Simulation summary

crystal  system  functional  remark  result
gaseous AlF3(PMe3)  name: trifluoro(trimethylphosphine)aluminium  CCSD(T)//ωB97X-D3(BJ)  not checked against measurements; the ion is at best metastable  vertical photodetachment energy of the anion (loosely associated fragments) 2.42 eV
gaseous Cr(C6H6)(CO)2  name: (benzene)dicarbonylchromium  ωB97M-V//ωB97X-D3(BJ)  not checked against measurements  anion vertical detachment energy 1.13 eV